DFT results

We ran B3LYP-D4/C-PCM with 12 explicit outer waters on the aqueous [Co(SO4)(OH)(H2O)4]⁻ ion (octahedral, quartet, ligand bound by 1 sulfuryl O; ligand, in any protonation state: sulfate) and found that its mean bond length from Co to the ligand's sulfuryl O is 2.107 Å, its mean bond length ⟨Co–OH⟩ is 2.036 Å, its d_avg(Co–OH₂) is 2.179 Å, its number of H-bonds donated to outer-shell waters is 6 and its number of H-bonds accepted by the solute from the outer waters is 8.